Formula & Symmetry & Case & Method & Remark & Result \\
\hline
Pd$_3$Ti$_2$ZrGeSi$_2$ & Cm, no. 8 & - & GLLB-SC & - & hole conductivity effective mass (directional harmonic mean) 0.757 m0 \\
Pb2Sn2S3Se & P4mm & - & DFT (LDA) & doubtful: the gap is so narrow that the bands may be inverted & hole conductivity effective mass (directional harmonic mean) 0.167 m0 \\
SrBaSbI & R3m, no. 160 & - & GLLB-SC & - & hole conductivity effective mass (directional harmonic mean) 0.752 m0 \\
uranyl difluoride (UO$_2$F$_2$) & R$\bar{3}$m, no. 166 & atomically thin sheet, 3-layer-thick film & rVV10+SOC & - & hole conductivity effective mass (directional harmonic mean) 4.589 m0 \\
AlCoVTi & F$\bar{4}$3m, no. 216 & - & r2SCAN+rVV10 & - & hole conductivity effective mass (directional harmonic mean) 0.624 m0; highest spin magnetic moment among all atomic sites 2.375 μB \\
SnRb$_2$Br$_5$Cl & I4mm, no. 107 & - & DFT (PBEsol) & doubtful & hole conductivity effective mass (directional harmonic mean) 1.044 m0 \\
ordered GaTe$_{0.5}$Se$_{0.5}$ & P3m1, no. 156 & - & r2SCAN+D3(BJ) & - & hole conductivity effective mass (directional harmonic mean) 0.281 m0 \\
Cd$_2$AgBSe$_4$ & I$\bar{4}$, no. 82 & - & DFT (PBEsol) & - & hole conductivity effective mass (directional harmonic mean) 0.163 m0; G$_{Hill}$ 20.24 GPa; Young's modulus E in the Hill approximation 54.99 GPa; elastic stiffness constant C$_{11}$ 83.89 GPa; elastic stiffness constant C$_{12}$ 55.63 GPa; elastic stiffness constant C$_{13}$ 55.36 GPa \\
ordered Hf$_{0.75}$Ti$_{0.25}$SSe & Cm, no. 8 & atomically thin sheet, 1L & MVS & - & hole conductivity effective mass (directional harmonic mean) 0.215 m0 \\
BiLaO$_3$ & Pnma, no. 62 & - & DFT (PBEsol) & - & hole conductivity effective mass (directional harmonic mean) 1.226 m0; G$_{Hill}$ 35.56 GPa; Young's modulus E in the Hill approximation 94.76 GPa; Poisson's ratio (Hill) 0.332; v$_L$ (polycrystal) 4.255 km s⁻¹ \\
BiPbPO$_5$ & P$\bar{1}$, no. 2 & - & hybrid DFT (HSE06) & doubtful & hole conductivity effective mass (directional harmonic mean) 1.498 m0 \\
Cr$_2$Mg$_2$O$_7$ & C2/m, no. 12 & - & DFT (PBEsol) & doubtful & hole conductivity effective mass (directional harmonic mean) 4.117 m0 \\